Calculated properties

Formula & Symmetry & Case & Method & Remark & Result \\
\hline
AlCuNb & I4mm, no. 107 & - & MS1 & - & DOS within ~0.2 eV of E$_F$ 0.410 states/eV per atom; average v$_F$ 5.003 10⁵ m/s \\
Au$_3$Ni$_4$ & I4/mmm, no. 139 & (1 0 0) slab, film thickness 6.9 Å & BEEF-vdW & - & DOS within ~0.2 eV of E$_F$ 1.323 states/eV per atom; spin polarisation in the vicinity of the Fermi level -71.04 %; maximum site-projected spin moment 0.666 Bohr magnetons \\
ZnAgHf & - & (11$\bar{2}$0) thin film, ≈9 Å thick, Ag → Mg substitution at the outermost Ag sites & DFT-HSE06 & - & DOS within ~0.2 eV of E$_F$ 0.527 states/eV per atom \\
AuMg$_2$Ba & - & (001) thin film, approximately 13 Å thick, indexed in the unit cell of the ordered structure & DFT-HSE06 & - & DOS within ~0.2 eV of E$_F$ 0.443 states/eV per atom \\
Au4GaSnSb2 & I4/mmm & (100) surface, 14.0 Å film & DFT-r2SCAN & doubtful & DOS within ~0.2 eV of E$_F$ 0.457 states/eV per atom \\
Al$_5$Ni$_2$Co$_2$Ru & Amm2, no. 38 & (0 1 0) slab, film thickness 4.0 Å & vdW-DF2 & - & DOS within ~0.2 eV of E$_F$ 0.874 states/eV per atom; spin polarisation in the vicinity of the Fermi level -20.22 %; maximum site-projected spin moment 1.130 Bohr magnetons \\
AlGaZn$_2$Zr$_2$ & P$\bar{6}$m2, no. 187 & (11$\bar{2}$0) slab, film thickness 4.3 Å & DFT-PBEsol & - & DOS within ~0.2 eV of E$_F$ 1.016 states/eV per atom \\
ZrSc$_2$O & Cmmm, no. 65 & (1 0 0) slab, film thickness 4.8 Å & DFT-PBEsol & - & DOS within ~0.2 eV of E$_F$ 1.170 states/eV per atom \\